Computed values

According to r²SCAN, interstitial fluorine in amorphous indium gallium zinc oxide (In:Ga:Zn = 2:1:3) (at a site where it rests at charge -1 as a fluoride ion, with F bonded to Zn at 2.06 Å, Zn at 2.06 Å, Fermi level at the conduction band minimum, against ½F2) (remark: a learned potential made the glass; not checked against measurements; one site in one model; includes a lasting rearrangement of the glass) has a formation energy at charge -1 of -3.09 eV.
At the DD-PBE0 on HSE06 geometries level, a defect pair of a nitrogen dopant on an oxygen site and an aluminum dopant on a titanium site (N_O–Al_Ti) in anatase TiO2 (charge +1, spin 1/2, about Cs symmetry, nucleus: O with 1 N at 1.33 Å and 2 Ti at 2.02 to 2.16 Å, 1.33 Å from the atom with the most spin) shows a ¹⁷O isotropic hyperfine coupling constant of -25.8 MHz, an anisotropic ¹⁷O hyperfine coupling constant b (A∥ = a + 2b) of -52.8 MHz, a C_Q(¹⁷O) of -9.63 MHz and a N↑ − N↓ in the atom's Voronoi cell of 0.296 electrons.